{"compound": "gadolinium uranium sulfide (Gd2US5)", "space_group": "#62", "method": "r²SCAN", "remark": "the magnetic order is undecided", "magnetic moment per atom [μB/atom]": 0.25}
{"compound": "BaCu9Ge4", "space_group": "I4/mcm", "system": "(001) surface", "method": "RPBE", "H adsorption energy (RPBE) [eV]": -0.13, "S adsorption energy (RPBE) [eV]": -0.99, "hydrogen adsorption energy minus sulfur adsorption energy calculated with the RPBE functional [eV]": 0.86}
{"compound": "cadmium tungsten nitride (CdWN2)", "space_group": "#186", "method": "r2SCAN+rVV10, from the elastic constants", "vL (polycrystal) [km s⁻¹]": 5.48, "polycrystalline transverse sound velocity [km s⁻¹]": 2.91, "Debye temperature θD calculated from elastic constants [K]": 409}
{"compound": "strontium rhodium phosphide (SrRh2P2)", "space_group": "#139", "system": "(116)-oriented surface", "method": "r²SCAN", "E_surf [J m⁻²]": 0.87}
{"compound": "Sc5SbTe4", "space_group": "R-3m", "method": "r²SCAN", "ρ_calc [g/cm3]": 5.55, "energy above the convex hull of competing phases [meV/atom]": -2, "atomization energy per atom [eV/atom]": 4.49, "density of states at the Fermi level [per eV per atom]": 0.60}
{"compound": "Ba3Ag11", "space_group": "Immm", "method": "r²SCAN", "formation energy per atom [eV/atom]": -0.18}
{"compound": "Sb3Se4", "space_group": "#12", "system": "(20-3)-oriented surface", "method": "r2SCAN+rVV10", "E_surf [J m⁻²]": 0.21}
{"compound": "tantalum vanadium carbide (TaV3C2)", "space_group": "#74", "system": "(211)-oriented surface", "method": "r2SCAN+rVV10", "work function [eV]": 3.63}